clean W(110) surface, reaction Ru(tmm)(CO)3 → C7H5O3Ru* + H* (by C-H scission; Ru(tmm)(CO)3 = tricarbonyl(trimethylenemethane)ruthenium) at a full inhibitor layer of butylphosphonic acid (bound by BuPO3H2 → PC4H10O3* + ½ H2; 5.4 per nm²), less one molecule per cell,, in-plane cell area 1.48 nm² | r2SCAN+rVV10 (remark: an unconfirmed saddle; the reference layer relaxed to a lower form) | interatomic distance between the reacting carbon and hydrogen atoms at the transition state: 1.74 Å | interatomic distance between the reacting hydrogen and tungsten atoms at the transition state: 1.82 Å | interatomic distance between the reacting carbon and tungsten atoms at the transition state: 2.09 Å